tetragonal ZrO₂(100) surface, 10.8-Å-thick slab
functional: DFT-r2SCAN
electron affinity (EA): 2.07 eV
experiment: ZrO2 (phase not stated): electron affinity = 2.07 eV